We ran PBEsol on Si migration along the N-terminated Ir(111)/TiN(111) coincidence interface (matched at 16:13 surface cells, rotated by 13.9°, TiN strained by 0.8% and 0.8%) (remark: the same calculation in r2SCAN missed its lab check; an idealized interface) and found that its energy barrier for migration along [-101] of the pair formed by Si on an Ir site and an Ir vacancy is 2.23 eV, its energy barrier for migration along [1-21] of the pair formed by Si on an Ir site and an Ir vacancy is 2.23 eV, its energy barrier for Si interstitial or interstitialcy migration along [-101] is 1.55 eV and its energy barrier for Si interstitial or interstitialcy migration along [1-21] is 1.55 eV.